Q: What does PBEsol ΔSCF on r2SCAN geometries give for Cl on O's site next to Mg on Zr's site in monoclinic ZrO2 (space group P21/c) (charge -1, on the O site with 3 Zr at 2.05 to 2.16 Å, atom: Cl with 1 Mg at 2.32 Å, 2 Zr at 2.46 to 2.54 Å and 6 O at 2.70 to 2.96 Å, part of the defect) (remark: such values missed their lab check, which had only other elements)?
A: The core-level Cl 2p binding-energy shift (relative to Cl on O's site at charge +1) is -0.65 eV.

Q: What does PBEsol ΔSCF on r2SCAN geometries give for the Cl–Ta complex (ClS–TaMo) in 2H-MoS₂ (space group P6₃/mmc, hexagonal) (2H polytype, at the measured lattice, charge 0, atom: Cl with 2 Mo at 2.47 Å, 1 Ta at 2.50 Å and 5 S at 3.17 to 3.19 Å, part of the defect) (remark: such values missed their lab check, which had only other elements)?
A: The core-level Cl 2p binding-energy shift (relative to Cl on S's site at charge +1) is -0.41 eV.

Q: What does PBEsol ΔSCF on r2SCAN geometries give for the Cl–Mg complex (ClO–MgAl) in α-Al₂O₃ (charge 0, atom: Cl with 3 Al at 2.12 to 2.24 Å, 1 Mg at 2.29 Å and 5 O at 2.70 to 2.71 Å, part of the defect) (remark: such values missed their lab check, which had only other elements)?
A: The core-level Cl 2p binding-energy shift (relative to Cl on O's site at charge +1) is -0.65 eV.

Task: estimate the PBEsol ΔSCF on r2SCAN geometries result for the Cl–Cl complex (ClO–ClO) in Cu₂O (space group Pn3̄m, cubic) (charge -2, atom: Cl with 6 Cu at 2.35 to 2.88 Å and 1 O at 2.86 Å, part of the defect) (remark: such values missed their lab check, which had only other elements).
Answer: core-level Cl 2p binding-energy shift (relative to Cl on O's site at charge +1) -4.21 eV

Task: estimate the PBEsol ΔSCF on r2SCAN geometries result for the Cl–Ti complex (ClC–TiSi) in 4H-SiC (4H polytype, charge +3, on the C site with 4 Si at 1.89 Å and the Si site with 4 C at 1.88 to 1.89 Å, atom: Cl with 3 Si at 2.29 to 2.30 Å and 1 Ti at 2.53 Å, part of the defect) (remark: such values missed their lab check, which had only other elements).
Answer: core-level Cl 2p binding-energy shift (relative to Cl on C's site at charge +3) -0.19 eV